Computed values

[PBEsol ΔSCF on r2SCAN+rVV10 geometries] clean Ge(100)-p(2×2) with buckled dimers, N atom (in C9H17N2Zr; bonded to 2 C and Zr) of the adsorbed product of the step ZrCp(NMe2)3 → Zr(C5H5)(NMe2)2* + NMe2*, adsorbed at an areal density of 0.78/nm² (remark: its lab check passed, but had no case like this; the product may have lower forms): core-level N 1s binding energy (from the vacuum level of the adsorbate-free surface, calibrated to one measured line) = 403.42 eV